La2Ni9Zn in Cmmm by r²SCAN → resistivity times mean free path along worst axis 15.8 ×10⁻¹⁶ Ω m², spin polarisation of current 15 %